{"formula": "Y2Se3", "sg": "#12", "xc": "r²SCAN+rVV10", "electron effective mass [mₑ]": 0.41}
{"formula": "C12H14BrNO2", "sg": "#4", "xc": "r²SCAN+rVV10", "electron effective mass [mₑ]": 26.00}
{"formula": "MoZnF6", "sg": "#163", "xc": "r²SCAN+U", "electron effective mass [mₑ]": 12.00}
{"formula": "P2S7", "sg": "P-1", "xc": "r²SCAN+rVV10", "electron effective mass [mₑ]": 1.70}